At the DD-r²SCANH level, CsKBrI (#160) (uniaxial strain ε = +1% along [0001]) shows a calculated smallest direct gap of 6.524 eV.